Simulation summary

At the r2SCAN+rVV10, against HSE06's band edges level, a Hf_{Sr} center in In2SrTe2Se2 in Cccm, no. 66 shows an acceptor level above the VBM of 1.75 eV and a min(E_T − E_V, E_C − E_T) for the deepest defect level of 0.93 eV.
According to r2SCAN, Cu2Sb-type MnAlGe in P4/nmm has a total magnetic moment per atom of 0.80 μB per atom. In experiments on it, the saturation moment per atom is 0.567 μB (Cu2Sb type).
At the r2SCAN+rVV10 level, tetragonal thallium indium diselenide shows a bulk modulus K of 32 GPa.
According to r2SCAN+rVV10, SnHgCu2Te2S2 in Fmm2, no. 42 has a formation energy from the elements of -0.23 eV per atom.